Simulation summary

crystal; symmetry; case; method; remark; result
Mn(OH)⁺ + OH + 2e⁻ channel in electron ionization of gas-phase Mn(OH)₂; -; -; ωB97M-V//ωB97X-D3(BJ); not checked against measurements; thermochemical threshold energy at 0 K 11.75 eV
bare monoclinic HfO2(-111); -; band of the symmetric C-H stretch of CH3 bonded to Si (3 modes per cell) at the reacting site after the step SiMe3(NMe2) → SiMe3* + NMe2*, 1.3 nm² cell; r²SCAN+rVV10; "such values missed their lab check in r2SCAN+rVV10; the product may have lower forms"; "harmonic wavenumber (intensity-weighted mean) 3005 cm-1; anharmonic wavenumber (Morse estimate) 2876 cm-1; harmonic wavenumber with D in place of H 2160 cm-1"
the gas-phase dissociative electron attachment e⁻ + AgCl(C2H4) → Ag(C2H4)⁻ (as loosely held pieces) + Cl; -; -; ωB97M-V//ωB97X-D3(BJ); not checked against measurements; thermochemical threshold energy at 0 K 3.18 eV
oxygen vacancy near the a-SiO₂/a-InGaZnO₄ interface; -; 0.7 Å into the amorphous InGaZnO4 from interface 2, total charge +1, reaction: H in the O vacancy → the vacancy + H on a nearby anion; DFT-HSE06; "one path at one site in one model; the products have a lower arrangement; not checked against measurements"; reverse barrier 1.01 eV
Mo(C₂H₅)F₄* dissociation to Mo(C₂H₄)F₄* + H* at the (110) surface of molybdenum; -; -; harmonic transition-state theory on RPBE//rev-vdW-DF2; -; "log10 of the forward rate constant in s⁻¹ (200 °C) 7.9; log10 of the forward rate constant in s⁻¹ (300 °C) 8.8; log10 of the forward rate constant in s⁻¹ (400 °C) 9.4; log10 of the backward rate constant in s⁻¹ (300 °C, per site at unit coverages) 2.5"
gaseous [BCl2(NEt2)]2; -; -; PBE0-D3(BJ); -; "dipole moment 1.60 D; HOMO energy -8.05 eV; calculated HOMO-LUMO gap 7.78 eV; zero-point energy 788.8 kJ/mol; standard entropy at 298 K 564 J/(mol K); harmonic wavenumber of the strongest infrared band 860 cm-1"
amorphous In-Ga-Zn oxide (In:Ga:Zn = 1:4:1); -; "O atom (bonded to 3 Ga; to 1 In and 2 Ga without the defect; 1.75 Å from the defect) at an O vacancy (charge +2; the missing O was bonded to 1 In and 2 Ga; nearest metals Ga at 1.7 Å, Ga at 2.1 Å, In at 2.8 Å, Zn at 3.0 Å and Ga at 3.4 Å)"; DFT-r2SCAN; "such values missed their lab check; a learned potential made the glass"; "quadrupole coupling C_Q of ¹⁷O 4.99 MHz; field-gradient asymmetry η 0.12"
wurtzite AlN; P63mc; C on N's site, charge +1, spin 1, about C1 symmetry, nucleus: N with 4 Al at 1.87 to 1.91 Å, 3.09 Å from the atom with the most spin, mean of 3 alike; r²SCAN on HSE06 geometries; in a test radical the isotropic part was over 25% off the all-electron value; "isotropic ¹⁴N hyperfine coupling a 2.89 MHz; axial ¹⁴N hyperfine coupling b (A∥ = a + 2b) 2.01 MHz"